Computed values

At the r2SCAN ΔSCF level, Ge on Si's site next to interstitial Si in diamond cubic Si (Fd-3m) (charge +2, atom: Ge with 5 Si at 2.40 to 2.80 Å, part of the defect) (remark: such values missed their lab check; one k-point can split like atoms by about 0.3 eV) shows a Ge 2p BE shift referenced to the germanium-on-silicon defect with charge 0 of 0.83 eV, an initial-state contribution to the Ge 2p core-level shift relative to substitutional Ge on the Si site in charge state 0 of 0.91 eV and a final-state contribution to the Ge 2p core-level shift relative to Ge on the Si site in charge state 0 of -0.08 eV.
According to r2SCAN, substitutional Cl at the O site in a-InGaZnO with In:Ga:Zn = 1:1:2 (Fermi level at the CB minimum, reservoirs ½Cl<sub>2</sub> and ½O<sub>2</sub>) (remark: a learned potential made the glass; not checked against measurements) has a standard deviation of the formation energy over sites, charge state +1 of 0.42 eV.
According to DD-r2SCAN, W on Hf's site in HfZrO4 (Pc) (net spin 1 μB at charge -3 and 0 μB at charge -4) (remark: such values missed their lab check) has a Franck–Condon energy E<sub>FC</sub> in final charge state -3, from the ground-state geometry of initial charge state -4 of 1.24 eV, a S (q = -3, from the q = -4 geometry) of 57, a ħω_eff, charge state q = -3, along the -3/-4 configuration coordinate of 18 meV, a Franck–Condon energy E<sub>FC</sub> in final charge state -4, from the ground-state geometry of initial charge state -3 of 0.83 eV, a S (q = -4, from the q = -3 geometry) of 40 and a ħω_eff, charge state q = -4, along the -3/-4 configuration coordinate of 15 meV.
At the r2SCAN+rVV10 level, the reaction Ge (second layer) + Si (top layer) → Ge (top layer) + Si (second layer) (direct exchange between the top two layers; the two bonded atoms swap places directly, with no adatom or vacancy to help) on Si(001)-(2×1):Cl at an in-plane strain of −3.0% (slab model with a 2.22 nm² lateral cell) (remark: a structure isn't fully relaxed) shows a zero-point correction to the activation barrier of -0.06 eV.
At the RPBE//rev-vdW-DF2 level, NH2N adsorbed on Ni(111) (remark: the same calculation in rev-vdW-DF2 missed its lab check) shows a formation energy relative to NH<sub>3</sub>(g) and H<sub>2</sub>(g) of 1.82 eV.
At the ωB97M-V//PBE0-D3(BJ) level, gaseous VI2 shows a multiplicity of the most stable spin state of 4.
According to ωB97M-V//r2SCAN+rVV10, MeNH2 adsorbed on amorphous SiO2 with 4.1 OH per nm² (not dissociated, surface concentration 0.69E14 cm-2) (remark: the same calculation in r2SCAN+rVV10 missed its lab check; one small patch, and a learned potential made the glass; the surface is metastable, as it has a lower form) has a binding energy to the surface (negative if bound) of -0.89 eV.
According to ωB97M-V//ωB97X-D3(BJ), the Cl⁻ + RuBr<sub>3</sub>⁺ ion-pair channel of gas-phase RuClBr<sub>3</sub> under electron impact (remark: not checked against measurements; a ground state's spin is unsure) has a 0 K thermochemical threshold energy of 8.18 eV.
According to ωB97M-V//ωB97X-D3(BJ), the gas-phase reaction Ru(EtCp)(dmpd) + Si(NH2)4 → Ru(NHSi(NH2)3)(dmpd) + EtCpH (second reactant: a molecular model of an amino group; surface modeled: silicon nitride; EtCpH: 1-ethylcyclopentadiene, dmpd: 2,4-dimethylpentadienyl) (remark: not checked against measurements; the new group bends back onto the metal, which a surface may not allow) has an enthalpy of reaction at 298 K of 167.0 kJ mol⁻¹, a molar Gibbs energy change on reaction at 100 °C and a pressure of 1 bar of 156.8 kJ mol⁻¹, a molar Gibbs energy change on reaction at 200 °C and a pressure of 1 bar of 154.8 kJ mol⁻¹, a molar Gibbs energy change on reaction at 300 °C and a pressure of 1 bar of 153.1 kJ mol⁻¹ and a molar Gibbs energy change on reaction at 400 °C and a pressure of 1 bar of 151.6 kJ mol⁻¹.
At the r2SCAN-D4//ωB97X-D3(BJ) level, the gas-phase dissociative electron attachment e⁻ + Ir(iPr-amd)(CO) → Ir(CO)⁻ + iPr-amd (iPr-amd: N,N'-diisopropylacetamidinato) (remark: not checked against measurements) shows a 0 K thermochemical threshold energy of 2.37 eV.
According to rev-vdW-DF2, SiHI adsorbed on Co/Si-terminated CoSi2(110) has a total net Bader charge summed over the adsorbate atoms of -0.02 e, a ΔWF on adsorption, 1.21 nm² per adsorbate of -0.21 eV and a highest adsorbate normal-mode frequency (harmonic approximation) of 2100 cm⁻¹.
At the PBEsol level, Li migration by the interstitial mechanism in CuAu-I ordered InGaAs2 (P-4m2) (an ordered alloy, path: the lowest for long-range travel within one plane, charge +1) (remark: a rival form or path lies close; not checked against measurements) shows a lowest principal value of the migration dipole tensor, P<sub>saddle</sub> − ⟨P<sub>ground</sub>⟩ with the ground state averaged over its orientations (positive when it dilates the lattice) of -0.5 eV, a middle eigenvalue of ΔP = P<sub>saddle</sub> − ⟨P<sub>ground</sub> state⟩, with ⟨ ⟩ the average over orientations (positive for lattice expansion) of 1.1 eV and a highest principal value of the activation elastic dipole tensor (saddle point minus orientation-averaged ground state, positive for expansion) of 2.0 eV.